Q: What does DFT-r2SCAN give for monoclinic Li2HgAl2S5 [C2, monoclinic]?
A: The computed energy gap is 2.76 eV.

Task: estimate the DFT-HSE06 result for cubic Li3InN2 [Ia-3, cubic].
Answer: computed minimum vertical gap between the valence and conduction bands 2.28 eV

Task: estimate the r2SCAN+U result for a neutral O vacancy defect (VO) in cubic BaFeO3.
Answer: total magnetic moment difference (cell with one vacancy minus perfect cell) 1.68 Bohr magnetons

Q: What does DFT-r2SCAN give for Ba2CdHfO5 [Ima2]?
A: The calculated density is 7.12 g/cc, the formation energy with respect to competing phases is 58 meV/atom and the E_coh is 5.74 eV per atom.

Q: What does DFT-PBEsol give for monoclinic Ca3Sc4O9 [C2/m, monoclinic]?
A: The net magnetic moment μ is 0.00 μB per atom.

Task: estimate the DFT-HSE06 result for Cs2MgCdF6 [Fm-3m].
Answer: computed energy gap 7.22 eV

Task: estimate the r2SCAN+rVV10 result for CuMg8Hg2MoTe12 [P1].
Answer: bulk modulus B0 40 GPa

Task: estimate the DFT-r2SCAN result for orthorhombic ScHf2NbGe8(116) [Imm2, orthorhombic] (remark: on the HfNbGe6 side of (116), next to Nb).
Answer: activation barrier Ea for H2(ads) dissociation calculated with the r2SCAN functional 0.42 eV and DFT-r2SCAN transition-state energy for bond cleavage in H2 -0.01 eV

Measurements on WO3 (P21/c) find a band gap of 2.75 eV.
Q: What does DFT-HSE06 give for tetragonal WO3 [P4/nmm, tetragonal]?
A: The computed energy gap is 1.76 eV.

Q: What does DFT-r2SCAN give for the (0001) surface of HgAl2S3 [P-3m1] (another cut)?
A: The E_surf is 0.18 J m-2.

Q: What does DFT-r2SCAN give for a neutral Pd vacancy defect (VPd) in monoclinic Pd5Tl3 [C2/c, monoclinic] (Pd-rich regime)?
A: The E_f is 0.40 eV.

Task: estimate the r2SCANh result for 3R-LaCuO2.
Answer: net magnetic moment μ 0.00 μB per atom

Task: estimate the DFT-r2SCAN result for orthorhombic Sc2GeO5(101) [Pnnm, orthorhombic].
Answer: E_surf 1.02 J m-2

Task: estimate the r2SCAN+rVV10 result for monoclinic Ba3GaSe5 [C2/m, monoclinic].
Answer: computed minimum vertical gap between the valence and conduction bands 0.92 eV

Q: What does DFT-r2SCAN give for orthorhombic Cu5Au3Te [Cmcm, orthorhombic]?
A: The calculated density is 11.74 g/cc, the formation energy with respect to competing phases is 21 meV/atom, the E_coh is 3.60 eV per atom and the electronic DOS g(EF) is 0.31 per eV per atom.

Task: estimate the DFT-r2SCAN result for H in an interstitial position (H_i) in tetragonal Fe2Co [I4/mmm, tetragonal].
Answer: change in total cell magnetisation on addition of one hydrogen atom 0.16 Bohr magnetons and decrease in total magnetic moment on adding one H atom -0.16 Bohr magnetons

Q: What does DFT-r2SCAN give for orthorhombic KW19N30(100) [Amm2, orthorhombic]?
A: The WF is 2.19 eV.

Task: estimate the HSEsol result for trigonal Bi2MgCd2I3Br9 [P31m, trigonal].
Answer: computed minimum vertical gap between the valence and conduction bands 3.26 eV, calculated density 5.11 g/cc and formation energy with respect to competing phases 21 meV/atom

Task: estimate the r2SCAN+rVV10 result for orthorhombic Rb3Al2AsSe3 [Pnma, orthorhombic].
Answer: elastic shear modulus 12 GPa and elastic modulus (E) 30 GPa

Q: What does r2SCAN+rVV10 give for CuZnBeAlTe4 [I-4]?
A: The bulk modulus B0 is 58 GPa.

Task: estimate the r2SCAN+rVV10 result for RbNaBa5Sc4Sn4 [I4mm] (element: Sn).
Answer: range of ¹¹⁹Sn Mössbauer isomer shifts across sites 0.02 mm/s and peak separation of the ¹¹⁹Sn quadrupole doublet 0.75 mm/s

Q: What does DFT-r2SCAN give for orthorhombic YMg4Cu [Cmmm, orthorhombic]?
A: The atomic volume is 21.9 A^3/atom.

Task: estimate the DFT-r2SCAN result for trigonal Y7Th2C3N3F6 [P3m1, trigonal].
Answer: calculated density 6.64 g/cc, formation energy with respect to competing phases 26 meV/atom, E_coh 6.39 eV per atom and electronic DOS g(EF) 0.16 per eV per atom

Task: estimate the DFT-r2SCAN result for hexagonal ErCo3Si2 [P63/mmc, hexagonal].
Answer: atomic volume 13.1 A^3/atom

Task: estimate the DFT-r2SCAN result for trigonal Zn28PdO30 [P31m, trigonal].
Answer: bulk modulus B0 145 GPa

Q: What does DFT-HSE06 give for tetragonal Th2CdZnAs2N2 [P4/nmm, tetragonal]?
A: The computed minimum vertical gap between the valence and conduction bands is 0.93 eV and the computed Eg (with SOC) is 0.76 eV.

Task: estimate the HSE06, as a correction to r2SCAN+rVV10 result for trigonal In2N2HCl(0001) [P-3m1, trigonal].
Answer: ionization potential from the HSE06 hybrid functional 7.80 eV and E_vac − E_CBM (HSE06, most stable face) 6.27 eV

Task: estimate the r2SCAN+U+rVV10 result for triclinic Ni(NO3)2(10-1) [P-1, triclinic].
Answer: E_surf 0.33 J m-2

Q: What does a learned potential, on a structure that the potential relaxed and DFT didn't give for tetragonal BaSr4Si2HI [I4/mcm, tetragonal]?
A: The volume of the MLFF-optimized structure without DFT optimization is 32.70 A^3/atom, the formation energy from a machine-learning potential on its own relaxed structure without DFT relaxation is -0.650 eV per atom and the MLIP energy above competing phases (MLIP-relaxed structure, no DFT relaxation) is 119 meV/atom.

Task: estimate the DFT-HSE06 result for low-temperature LiGaSi2O6 clinopyroxene.
Answer: computed energy gap 6.57 eV

Task: estimate the r2SCAN+rVV10 result for tetragonal SbO(PO4) [P4/n, tetragonal].
Answer: bulk modulus B0 131 GPa

Task: estimate the a fit to the RPA's screening (on r2SCAN's bands) result for hexagonal LiSr2CuAs2 [P-6m2, hexagonal].
Answer: screening parameter μ 1.21 Å⁻¹